Simulation summary

Within r²SCAN with HSE06's shift, amorphous Y94Hf6 oxide (remark: a learned potential made the glass) is found to have a computed Tauc gap of 5.25 eV and a refractive index at 633 nm of 1.999.
Within r2SCAN meta-GGA, glassy Y-Sr-La-O (cation ratio Y:Sr:La = 59:27:14) (remark: a learned potential made the glass) is found to have a static dielectric constant of 17.1.
Within r2SCAN meta-GGA, glassy Zr-La-O (cation ratio Zr:La = 62:38) (remark: a learned potential made the glass) is found to have a static dielectric constant of 23.1.
glassy Y-Al-Hf-O (cation ratio Y:Al:Hf = 44:30:26) was studied in r²SCAN+rVV10 (remark: a learned potential made the glass), where its density equals 5.939 g/cm³, its Young's modulus equals 129 GPa, its mean coordination of the cations equals 5.86, its mean bond length equals 2.138 Å and its formation energy equals -3.66 eV/atom.
Within r2SCAN meta-GGA, amorphous Sn71Al29 oxide (remark: a learned potential made the glass) is found to have a static dielectric constant of 13.4.
Within r²SCAN with HSE06's shift, glassy tin-gallium-tellurium (15 at.% Sn, 11 at.% Ga and 74 at.% Te) (remark: a learned potential made the glass; this method failed a lab check: Tauc gap, between like materials) is found to have a computed Tauc gap of 0.272 eV.
Within r2SCAN meta-GGA, glassy Hf27Al9O57N7 (remark: a learned potential made the glass) is found to have a static dielectric constant of 17.8.
Within r²SCAN with HSE06's shift, glassy La-Ta-Al-O (cation ratio La:Ta:Al = 40:35:25) (remark: a learned potential made the glass) is found to have a computed Tauc gap of 5.11 eV and a refractive index at 633 nm of 2.012.
Within r2SCAN meta-GGA, melt-quenched amorphous cobalt-silicon-boron (66 at.% Co, 9 at.% Si and 25 at.% B) (remark: a learned potential made the glass) is found to have a density of 7.748 g/cm³, a mean coordination of 11.8, a mean bond length of 2.367 Å and a formation energy of -0.0655 eV/atom.
Within r2SCAN meta-GGA, amorphous B45Al32Y23 oxide (remark: a learned potential made the glass) is found to have a static dielectric constant of 8.26.
glassy IGTO (In:Sn:Ga = 65:24:11) was studied in r²SCAN+rVV10 (remark: a learned potential made the glass), where its density equals 6.651 g/cm³, its Young's modulus equals 107 GPa, its mean coordination of the cations equals 5.54, its mean bond length equals 2.108 Å and its formation energy equals -1.80 eV/atom.
Within r2SCAN meta-GGA, amorphous Ta79Si16Nb5 oxide (remark: a learned potential made the glass) is found to have a static dielectric constant of 15.4.
Within r²SCAN+rVV10, glassy C:H (5 at.% H, 3.084 g/cc) (remark: a learned potential made the glass) is found to have a Young's modulus of 711 GPa, a mean coordination of 3.69, a mean bond length of 1.520 Å, a formation energy of 0.553 eV/atom and a pressure of 12 GPa.
glassy arsenic-tellurium-selenium (37 at.% As, 40 at.% Te and 23 at.% Se) was studied in r2SCAN meta-GGA (remark: a learned potential made the glass), where its static dielectric constant equals 20.2.
Within r²SCAN+rVV10, glassy Ti-Ta-Y-Zr-O (cation ratio Ti:Ta:Y:Zr = 36:26:20:18) (remark: a learned potential made the glass) is found to have a density of 5.836 g/cm³, a Young's modulus of 130 GPa, a mean coordination of the cations of 6.21, a mean bond length of 2.077 Å and a formation energy of -3.43 eV/atom.
Within r²SCAN with HSE06's shift, glassy indium-germanium-antimony-tellurium (16 at.% In, 14 at.% Ge, 17 at.% Sb and 53 at.% Te) (remark: a learned potential made the glass; this method failed a lab check: Tauc gap, between like materials) is found to have a computed Tauc gap of 0.557 eV.